Calculated properties

indium(III) arsenide in F-43m, decohesion between adjacent (111) planes, split across an interplanar gap of 2.65 Å, exposing indium on one face and arsenic on the opposite face by r²SCAN (remark: not checked against measurements; may depend on the slab's thickness) -> sum of the unrelaxed surface energies of the two cleavage faces (γ1 + γ2) 2.18 J/m², rigid decohesion energy per bond crossing the cleavage plane 2.20 eV